ScS (100) on TiGe₂ (010) / r2SCAN+rVV10 / work of separation (WoS): 1.10 J/m2 / shortest interatomic distance across the interface: 2.76 Å / work function of ScS minus that of TiGe₂: -1.89 eV
two-layer Nb₂CuSe₄ / r2SCAN+rVV10 (remark: this method failed a lab check: work of separation) / reversible work of separation per unit interface area: 0.401 J/m2
Fm-3m LaMg3(100) on Im-3 IrAs3(100) / r2SCAN+rVV10 (remark: this method failed a lab check: work of separation) / work of separation (WoS): 2.86 J/m2
P6222 NbGe2(0001) on Pm-3n Cr3Si(110) / r2SCAN+rVV10 / work of separation (WoS): 4.40 J/m2 / shortest interatomic distance across the interface: 2.30 Å / work function of NbGe₂ minus that of Cr₃Si: 0.23 eV
Y₄C₅ (110) on CaO₂ (001) / r2SCAN+rVV10 (remark: this method failed a lab check: work of separation) / work of separation (WoS): 3.93 J/m2
P63/m LaBr3(10-10) on P-3m1 Cs2PtC2(10-10) / r2SCAN+rVV10 / work of separation (WoS): 0.22 J/m2 / shortest interatomic distance across the interface: 3.50 Å / interfacial dipole energy: 2.24 eV
hexagonal CdS (101̄0) on Ge (111) / r2SCAN+rVV10 / work of separation (WoS): 1.25 J/m2 / shortest interatomic distance across the interface: 2.38 Å / interfacial dipole energy: -0.15 eV
Pm-3m NbIr3(110) on P63/mmc CuScO2(11-20) / r2SCAN+rVV10 (remark: this method failed a lab check: work of separation) / work of separation (WoS): 2.24 J/m2
SrPd₅ (0001) on Bi₂OS₂ (001) / r2SCAN+rVV10 (remark: this method failed a lab check: work of separation) / work of separation (WoS): 1.61 J/m2
Im-3m Ta(111) on R-3m GaGeTe(0001) / r2SCAN+rVV10 (remark: this method failed a lab check: work of separation) / work of separation (WoS): 1.63 J/m2
bcc W (110) on Ir₂P (110) / r2SCAN+rVV10 / work of separation (WoS): 5.30 J/m2 / shortest interatomic distance across the interface: 2.58 Å / work function of W minus that of Ir₂P: -0.20 eV
TiB₂ (0001) on Fe₄N (111) / r2SCAN+rVV10 / work of separation (WoS): 5.65 J/m2 / shortest interatomic distance across the interface: 2.09 Å / work function of TiB₂ minus that of Fe₄N: -0.81 eV